Calculated properties

A slab model of the (100) surface of CoRh (film thickness ca. 8 Å, {0001} surface in the underlying hexagonal setting) was studied in AM05, where its magnetic moment per atom equals 1.20 Bohr magnetons per atom.

A slab model of the (0001) surface of SnFe$_3$ (thickness ≈ 8 Å, Re substituted for the outermost Sn) was studied in r2SCAN meta-GGA (remark: doubtful), where its magnetic moment per atom equals 1.61 Bohr magnetons per atom.

Within optB86b-vdW+U, NiMgK$_2$F$_6$ in P4/mmm, No. 123 is found to have a magnetic moment per atom of 0.20 Bohr magnetons per atom.

Co6Ni2Si3Ge in Pm was studied in SCAN, where its magnetic moment per atom equals 0.38 Bohr magnetons per atom.

Within GGA-PBE, Fe7Pd in Im-3m is found to have a magnetic moment per atom of 2.33 Bohr magnetons per atom.

CoFe$_2$Mn$_2$ in C2/m, No. 12 was studied in RPBE, where its magnetic moment per atom equals 1.71 Bohr magnetons per atom.

Within GGA-PBEsol, FeBC (10-10) in P6$_3$mc, No. 186 (4.7 Å thin film) (remark: doubtful: the cells may differ in a second way, such as a distortion that only some of them made, so their differences needn't come from the stated change) is found to have a magnetic moment per atom of 0.85 Bohr magnetons per atom.

AlTiBi$_2$O$_6$ in I4mm, No. 107 was studied in r2SCAN meta-GGA, where its magnetic moment per atom equals 0.08 Bohr magnetons per atom.